DFT results

Calculations on 2H-MoSe$_2$ (P63/mmc) substitutionally doped with bromine to 3.2×10²⁰ cm⁻³ (1% of the selenium sites) (ordered uncharged dopants in a bulk layered crystal, r2SCAN+rVV10-optimized lattice of the undoped material, spin-orbit effects ignored) with r2SCAN on r2SCAN+rVV10 geometries (remark: the same calculation in HSE06 missed its lab check) yield a conductivity effective mass along c (pristine host, rigid-band model, same electron density) of 0.583 m_e and a Drude effective mass transverse to the c axis of the dopant-free host with the same number of electrons in rigid bands of 0.670 m_e.
Calculations on a magnesium–beryllium defect pair (MgSi–BeSi) in 4H-carborundum (both defects at cubic (k) sites of the Si sublattice, net magnetic moment 0 μB at q = -2 and 1 μB at q = -3, not the lowest-energy form but a metastable one at q = -3) with HSE06 (remark: the spin is unsure; the pair isn't bound at some charges; such barriers missed their lab check, and real ones can be far lower) yield a classical activation energy for electron capture at charge -2, from the CC diagram of 0.18 eV and a Marcus barrier for conduction-band electron capture by the -2 charge state of 0.57 eV.